First-principles data

Compound & Case & Functional & Remark & Result \\
\hline
PbTiO₃ (perovskite) & monodomain P4mm phase under -1% (001) epitaxial strain, pseudocubic axes chosen so that a ≤ b, 0 K, lattice vectors fixed & LDA & the same calculation in r2SCAN+rVV10 missed its lab check; functionals disagree over twofold along one direction; functionals give different space groups; the cell is polar, so this may be a frozen ferroelectric's response & average total (electronic + ionic) dielectric constant 225; out-of-plane static dielectric constant 35.5; static dielectric tensor component εaa 319; static εr along b 319; c-axis static κ 35.5 \\
polar orthorhombic (Pca21) HfO2 with Sn on 12.5% of the cation sites & stress-free, one quasi-random Hf28Sn4O64 cell & r²SCAN & - & tr(ε^S)/3 (static, relative) 22.0; static dielectric tensor component ε11 at fixed strain, with 1 along the long axis a 18.4; static relative permittivity εr along the b axis at constant strain 23.5; static dielectric constant parallel to the polarization axis c at constant strain 24.1 \\